HSE06 on r²SCAN geometries run on InGaZnO4 (amorphous, quench rate = 270 K/ps), O atom (neighbours Ga at 1.82 Å (which has 4 O), In at 2.03 Å (4 O), Zn at 2.18 Å (3 O); 1.95 Å from the defect) at an O vacancy holding one H (charge 0; as H on metal; the missing O was bonded to 1 In, 1 Ga and 1 Zn; nearest metals Zn at 1.4 Å, Ga at 2.0 Å, In at 3.0 Å, In at 3.2 Å and Ga at 3.3 Å) (remark: not checked against measurements; a learned potential made the glass; it may ionize in a larger cell; this form is never the stable one in HSE06) finished: ¹⁷O isotropic hfcc = -49.8 MHz, smallest-magnitude principal value of the ¹⁷O hyperfine tensor = -31.2 MHz, principal ¹⁷O hyperfine coupling constant of intermediate magnitude = -31.6 MHz, ¹⁷O hyperfine principal value (largest in magnitude) = -86.6 MHz
LAK on r²SCAN geometries run on a-InGaO (In:Ga = 1:1), O atom (neighbours Ga at 1.81 Å (which has 3 O), Ga at 1.96 Å (5 O), In at 2.19 Å (5 O); 3.11 Å from the defect) at an O vacancy (charge +1; the missing O was bonded to 1 In and 2 Ga; nearest metals Ga at 1.8 Å, Ga at 1.9 Å, In at 2.3 Å, In at 3.5 Å and Ga at 3.6 Å) (remark: not checked against measurements; a learned potential made the glass; this form is never the stable one in HSE06) finished: ¹⁷O isotropic hfcc = -38.9 MHz, smallest-magnitude principal value of the ¹⁷O hyperfine tensor = -29.1 MHz, principal ¹⁷O hyperfine coupling constant of intermediate magnitude = -29.5 MHz, ¹⁷O hyperfine principal value (largest in magnitude) = -58.1 MHz